First-principles data

At the r²SCAN level, half-Heusler ZrPtSn shows a volume of 22.1 Å³/atom.

According to GGA-PBEsol, In3Se4 (indium selenide) [R-3m] has a ratio of the highest to the lowest resistivity by direction of 4.53, a phonon-limited resistivity at 300 K along the best direction of 40.34 μΩ cm and a resistivity at 300 K of a square wire 8 nm wide of 64.8 μΩ cm.

At the r2SCAN+rVV10 level, LiScMg2Sn2 intermetallic [P-4m2] shows a lowest optical vibration at Γ of 92 cm⁻¹ and a highest vibration at Γ, with the longitudinal shift of 300 cm⁻¹.

At the r2SCAN+rVV10 level, K3Tl2Cl5 [P4/mmm] shows an energy of formation of -1.84 eV/atom.

At the rev-vdW-DF2 level, LiNb2O4H [R-3m] shows a volume of 9.4 Å³/atom.

At the r2SCAN+rVV10 level, Ba2H2Te [I4/mmm] shows a change of the mean refractive index with pressure of 20.46 10⁻³ per GPa, a largest stress-optic coefficient of 12.61 per TPa, a largest acousto-optic figure of merit for longitudinal sound of 28.06 10⁻¹⁵ s³/kg and a largest Brillouin figure n⁷p²/ρv of 439 10⁻⁹ m² s/kg.

According to HSE, RbZn2AsTe [P4/mmm] has a volume of 27.8 Å³/atom.

At the r²SCAN level, AlGeSe [R-3m] shows a density of 3.96 g/cm³ and a cohesive energy of 3.92 eV/atom.